Calculated properties

We ran DFT-PBEsol on Ag₂SeSiSrTe₃ in P1, no. 1 and found that its ΔH_f is -0.50 eV per atom.